Calculated properties

- Cs₂PdBr₃F (space group Amm2, #38): r2SCAN band gap Eg neglecting spin-orbit coupling (r2SCAN) 1.62 eV
- C₁₄H₁₀CdN₆O₆ (space group C2/c, #15): r2SCAN band gap Eg neglecting spin-orbit coupling (r2SCAN) 2.34 eV
- BaSbF₇ (space group P1̄, #2): r2SCAN band gap Eg neglecting spin-orbit coupling (r2SCAN) 4.34 eV
- strontium zinc hafnium nitride SrZnHf₂N₄ (space group Cmcm, #63): r2SCAN band gap Eg neglecting spin-orbit coupling (r2SCAN) 0.99 eV